{"formula": "CsFeMnS3", "sg": "C2221", "xc": "DFT (PBE)", "energy of formation [eV/atom]": -0.85}
{"formula": "WMnAl4", "sg": "P6422", "xc": "r2SCAN meta-GGA", "energy of formation [eV/atom]": -0.13}
{"formula": "Be2O5Y2", "sg": "Cc", "xc": "r2SCAN meta-GGA", "energy of formation [eV/atom]": -3.40}
{"formula": "I3LiV", "sg": "R-3", "xc": "r2SCAN+rVV10", "energy of formation [eV/atom]": -1.02}
{"formula": "LiLu2O6Ta", "sg": "R3", "xc": "r2SCANh", "energy of formation [eV/atom]": -3.38}
{"formula": "F4Pd", "sg": "I-4", "xc": "r2SCAN meta-GGA", "energy of formation [eV/atom]": -1.32}
{"formula": "CaNa2O6V2", "sg": "I4/mmm", "xc": "r2SCAN+U", "energy of formation [eV/atom]": -2.54}
{"formula": "InPd6Y", "sg": "P4/mmm", "xc": "DFT (PBE)", "energy of formation [eV/atom]": -0.61}
{"formula": "LuN", "sg": "Fm-3m", "xc": "DFT (PBE)", "energy of formation [eV/atom]": -1.76, "experiment": "formation enthalpy = -72.2 kcal/mol (NaCl type)"}
{"formula": "Ti2Sb", "sg": "I4/mmm", "xc": "r2SCAN meta-GGA", "energy of formation [eV/atom]": -0.55}
{"formula": "K2CdZnF6", "sg": "Fm-3m", "xc": "r2SCAN meta-GGA", "energy of formation [eV/atom]": -2.76}
{"formula": "GaI3Y3", "sg": "P-31m", "xc": "DFT (PBE)", "energy of formation [eV/atom]": -1.01}
{"formula": "Mn2O4V", "sg": "C2/c", "xc": "r2SCAN meta-GGA", "energy of formation [eV/atom]": -2.27}
{"formula": "Na2O6SnTe", "sg": "R3", "xc": "DFT (PBE)", "energy of formation [eV/atom]": -1.50}
{"formula": "La3Gd5Mg4Ni6", "sg": "Cm", "xc": "r2SCAN meta-GGA", "energy of formation [eV/atom]": -0.24}
{"formula": "CrCsI6Mn", "sg": "C2", "xc": "r2SCAN+U", "energy of formation [eV/atom]": -0.81}
{"formula": "NaSe4Ti2V", "sg": "P-3m1", "xc": "r2SCAN+rVV10", "energy of formation [eV/atom]": -1.25}
{"formula": "LiInP2Se6", "sg": "P-31c", "xc": "HSEsol", "energy of formation [eV/atom]": -0.52}
{"formula": "CoF6Sb", "sg": "R-3", "xc": "r2SCAN+U", "energy of formation [eV/atom]": -2.35}
{"formula": "cubic perovskite FeO3Sr", "sg": "Pm-3m", "xc": "r2SCAN meta-GGA", "energy of formation [eV/atom]": -2.28}
{"formula": "V3Al", "sg": "P4/mmm", "xc": "r2SCAN meta-GGA", "energy of formation [eV/atom]": -0.24}
{"formula": "BCu3S3", "sg": "Cmc21", "xc": "r2SCANh", "energy of formation [eV/atom]": -0.28}
{"formula": "I6SbSc3", "sg": "P-6", "xc": "rev-vdW-DF2", "energy of formation [eV/atom]": -1.16}
{"formula": "SrPd3B", "sg": "Pm-3m", "case": "no spin", "xc": "r2SCAN meta-GGA", "energy of formation [eV/atom]": -0.46}